First-principles data

| crystal | case | method | remark | result |
|---|---|---|---|---|
| otherwise clean Si(001)-(2×1) with one subsurface Ge atom directly below the reaction site | reaction SiH2* → SiH* + H* (decomposition of an adsorbed fragment; the group's H moves to a surface Si atom that is two bonds from its site) bridging the two atoms of one dimer (Si and Si), 2.36 nm² cell | r²SCAN+rVV10 | the path was followed in a higher electronic state | change in the calculated reaction energy on including ZPE -0.02 eV |
| Si(110) slab with the remaining surface sites capped by H atoms | reaction AsH2* + H* → AsH* + H2(g) (elimination from an adsorbed fragment; the group's H leaves with the other site's H) at two bonded surface atoms (Si-AsH2 and Si-H), 1.25 nm² cell | r²SCAN+rVV10 | the path's product lies well above the lowest | zero-point correction to the reaction energy (to the separated products) -0.18 eV |